First-principles data

| Crystal | Space group | Functional | Magnetic moment [Bohr magnetons per atom] |
|---|---|---|---|
| CoF6Pt | #148 | r²SCAN+U | 0.38 |